We ran DD-PBE0 on HSE06 geometries on Mg_Si in β-SiC (3C polytype, charge +1, spin 3/2, about Td symmetry, nucleus: C with 3 Si at 1.86 Å and 1 Mg at 2.13 Å, with the most spin, mean of 4 alike) and found that its A_iso(¹³C) is 10.6 MHz, its dipolar part of the ¹³C hyperfine interaction, (A∥ − A_iso)/2 is 13.8 MHz and its Voronoi atomic spin population ρ is 0.447 electrons.
We ran HSE06 on O on C's site next to O on C's site in C [Fd-3m] (charge +1, spin 1/2, about Cs symmetry, nucleus: C with 4 C at 1.49 to 1.55 Å, 1.49 Å from the atom with the most spin) and found that its A_iso(¹³C) is -24.6 MHz, its dipolar part of the ¹³C hyperfine interaction, (A∥ − A_iso)/2 is 0.87 MHz, its Voronoi atomic spin population ρ is -0.007 electrons, its local s-channel spin population (PAW-sphere projection) is -0.004 electrons and its p-orbital spin population in the atom's PAW sphere is -0.018 electrons.